crystal	space group	system	functional	remark	result
a-In–Ga–Zn–O with cation ratio In:Ga:Zn = 3:1:1	-	O atom (neighbours Ga at 2.08 Å (which has 4 O), In at 2.09 Å (5 O), In at 2.19 Å (6 O), In at 2.31 Å (6 O); 2.68 Å from the defect) at an O vacancy holding one H (charge +1; as H on metal; the missing O was bonded to 2 In and 1 Ga; nearest metals Ga at 1.8 Å, In at 2.1 Å, In at 2.6 Å, In at 3.2 Å and In at 3.7 Å)	LAK ΔSCF on r²SCAN geometries	not checked against measurements; a learned potential made the glass; without the cell's charged background, about 0.2 eV higher per unit of positive charge	O 1s chemical shift in binding energy, referenced to the average of all O sites in the defect-free film 0.22 eV
precursor complex for the gas-phase Ta(CH<sub>3</sub>)<sub>3</sub>Cl<sub>2</sub> + SiF<sub>2</sub> → Ta(SiF<sub>2</sub>CH<sub>3</sub>)(CH<sub>3</sub>)<sub>2</sub>Cl<sub>2</sub> insertion	-	singlet	ωB97X-D3(BJ)	-	scissile Ta–C bond distance 2.14 Å; Mayer bond order of the Ta–C bond broken in the reaction 1.12; r_Ta–Si (bond formed during the reaction) 3.83 Å; Mayer bond order (MBO) of the Ta–Si bond created during the reaction 0.03; r_Si–C (bond formed during the reaction) 3.74 Å; Mayer bond order (MBO) of the Si–C bond created during the reaction 0.00
the aqueous oxidation of the In-P bond of In(OH)2(H2O)-PH2 (a cluster model of InP) by H2O2	-	2 further explicit waters, etchant at 1 mol/L, multistep oxidation	LC-ωPBE-D3(BJ)/SMD//B3LYP-D4	this method missed its lab check; the change with temperature is unreliable; B3LYP-D4 and ωB97M-V disagree, so the saddle may be misplaced; the metal has fewer neighbors than in many solids, so may react far more easily than its film; the metal may hold too few waters; ωB97M-V's barriers on metals are below measured ones	decadic logarithm of the Eyring–Polanyi rate per bond in s⁻¹ at 80 °C with etchant at 1 mol dm⁻³ -7.7
a stack of α-In2Se3 (fourfold side up), α-In2Se3 (fourfold side down) and α-In2Se3 (fourfold side down) (bottom to top) in AcBbA CaAbC BcCaB stacking	-	sites lettered from the bottom, anions in capitals	r²SCAN+rVV10	not checked against measurements; rough, as the gap is nearly or fully closed	interlayer binding energy E<sub>b</sub> per interface 15.49 meV/Å²; dipole potential step (upper vacuum relative to lower vacuum) -848.9 mV; 2D sheet polarization normal to the plane (positive toward the top) -7.516 pC/m
near-interface Si dangling bond with three Si back-bonds at HfSiO<sub>4</sub>/Si(001)	-	0.5 Å into the Si from interface 2, the lower (001) face of Si against HfSiO4, total charge 0, reaction: Si• + H2O → Si-OH + H	HSE06 + transition-state theory with a kT/h prefactor	one path at one site in one model; the released atom ends up bonded, not free; an end point may not be fully relaxed; more than one step, with one saddle converged; not checked against measurements	log10 of the reverse-reaction rate per second with zero-point vibrational energy correction, 125 °C 0.7; log10 of the reverse-reaction rate per second with zero-point vibrational energy correction, 400 °C 5.9
(101) surface of α-cristobalite SiO<sub>2</sub> with 4.9 Q³ silanols per nm²	-	reaction O-GaMe2* + OH → O-GaMe(CH2)* + H2O (hydrogen abstraction by a radical; following O-H* + GaMe3 → O-GaMe2* + CH4; the grafted Ga is bonded to one O and one OH of the surface), 1.63 nm² cell	rev-vdW-DF2//r²SCAN+rVV10	not checked against measurements	ΔE from infinitely separated reactants to infinitely separated products -0.82 eV; net energy change for adsorption plus surface reaction, starting from separated reactants and excluding product desorption -1.03 eV; volatile by-product desorption energy 0.21 eV
V_Si near the interface of SiO<sub>2</sub> on the polar faces of 4H-SiC	-	0.7 Å into the 4H-SiC from interface 1, the Si face, (0001), of 4H-SiC against SiO2	TASK	one site in one model; the same calculation in HSE06 missed its lab check	-2/-3 CTL referenced to the 4H-SiC VBM 2.47 eV
zirconium orthosilicate (ZrSiO<sub>4</sub>)	I4<sub>1</sub>/amd	Al on the Si site, charge +1, spin 1, about C2 symmetry, nucleus: O with 1 Si at 1.63 Å and 2 Zr at 2.13 to 2.32 Å, 2.79 Å from the atom with the most spin, mean of 2 alike	HSE06	a lower, rearranged state exists	oxygen-17 hyperfine interaction tensor eigenvalue closest to zero 0.28 MHz; oxygen-17 hyperfine interaction tensor eigenvalue with the middle absolute value 0.50 MHz; largest-magnitude principal value of the ¹⁷O hyperfine tensor -9.61 MHz; core spin-polarisation contribution to A<sub>iso</sub>(¹⁷O) 2.70 MHz
conversion of Ru(acac)2(CO)<sub>2</sub>* to co-adsorbed Ru(acac)(CO)<sub>2</sub>* and acac* on Ru(0001) covered beforehand with 5.0 O per nm²	-	1.59 nm² cell, acac: acetylacetonate	harmonic transition-state theory on RPBE//rev-vdW-DF2	a lower path may have been missed; DFT didn't follow the whole path; may be too fast, as any rise to the separated fragments isn't counted; the reactant is unbound in this method, so this means little	decadic logarithm of the forward rate coefficient in s⁻¹ at 200 °C 7.5; decadic logarithm of the forward rate coefficient in s⁻¹ at 300 °C 8.5; decadic logarithm of the forward rate coefficient in s⁻¹ at 400 °C 9.2
monolayer SnSiSeTe in the SnS structure (Si, Se above, Sn, Te below)	-	relaxed from a polar start	PBEsol with spin-orbit coupling	not checked against measurements; another form is lower than the polar one	VBM vs. top-side vacuum level at fractional position 0.76 along Γ–X, counted from Γ -4.609 eV; E<sub>CBM</sub>(0.90 Γ→Y) − E<sub>vac</sub> (top side) -4.159 eV
Ti replacing Si at the Σ5 (310) symmetric tilt boundary about [001] in fluorite-structured NiSi<sub>2</sub>	-	one solute atom per 0.92 nm²	RPBE	not checked against measurements; the solute relaxes over 1 Å off that site	minimum segregation energy over all sites, relative to a substitutional site in bulk NiSi<sub>2</sub> (negative if bound) -0.74 eV
thermal ALD of CuAl2 on Al-terminated θ-CuAl2(001) from Cu(acac)2, then AlI3, then H2	-	doses: 10 Pa for 2 s then 100 Pa for 10 s then 100 Pa for 10 s, with 5 s purges, acac: acetylacetonate	a mean-field microkinetic model on optB88-vdW//rev-vdW-DF2 (worse than guessing on published processes)	this model missed its lab check; the precursor already loosens a ligand as it lands; the model has no sink for the precursor's carbon, so any that stays limits growth; saturation is unsure, as dense layers rebuild the surface; no growth of CuAl2; that may be false, as this functional puts deposition too far uphill	net number of Al atoms deposited per unit area per cycle at 400 °C -0.011 atoms/nm²